r2SCAN, quasi-harmonic to first order gives Mg2Fe(CN)6 (P-31m) an α$_{V}$/3 at 300 K (r2SCAN) of 9.2 ppm/K, an average Grüneisen parameter at 300 K (r2SCAN) of 0.90, a r2SCAN thermal pressure coefficient at 300 K of 1.91 MPa/K, a coefficient of thermal expansion α$_{a}$ in the a direction at 300 K calculated with r2SCAN of 20.9 ppm/K, an axial thermal expansivity along b at T = 300 K from r²SCAN of 20.9 ppm/K and a r²SCAN linear thermal expansion coefficient α$_{c}$ at 300 K of -14.1 ppm/K.
r2SCAN, quasi-harmonic to first order gives tetragonal Sr$_{2}$NiSiO$_{5}$ (P4/mmm, #123) an α$_{V}$/3 at 300 K (r2SCAN) of 10.6 ppm/K, a r2SCAN average linear TEC in the range 300–1000 K of 12.4 ppm/K, an average Grüneisen parameter at 300 K (r2SCAN) of 1.89 and a r2SCAN thermal pressure coefficient at 300 K of 5.46 MPa/K.
r2SCAN, quasi-harmonic to first order predicts that rock-salt BaO (Fm-3m) has an α$_{V}$/3 at 300 K (r2SCAN) of 15.2 ppm/K, a r2SCAN average linear TEC in the range 300–1000 K of 15.7 ppm/K, an average Grüneisen parameter at 300 K (r2SCAN) of 1.86 and a r2SCAN thermal pressure coefficient at 300 K of 3.39 MPa/K. Measurements on it find a linear thermal expansion coefficient of 17.8 10⁻⁶/K (mean) and a Grüneisen parameter of 1.555 (rock salt, 280 K).
r2SCAN, quasi-harmonic to first order gives monoclinic Rb$_{2}$CN$_{2}$ (C2/m, #12) an α$_{V}$/3 at 300 K (r2SCAN) of 26.9 ppm/K and an average Grüneisen parameter at 300 K (r2SCAN) of 1.47.